Formula & System & Method & Remark & Reaction energy (from the separated reactants to the adsorbed products) [eV] \\
\hline
amorphous HfO$_{2}$ with 6.7 OH/nm² & reaction HfCl4 → HfCl3* + Cl* at a full inhibitor layer of butyl(dimethylamino)dimethylsilane (bound by SiMe2(nBu)(NMe2) + H* → SiC6H15* + C2H7N; 2.5 per nm²), 1.19 nm² cell & HSE06-D3(BJ)//r²SCAN+rVV10 & not checked against measurements; in the adsorbed product the ligand only bridges to the surface; one patch of a glass that a learned potential made; other bonds change too & -1.78 \\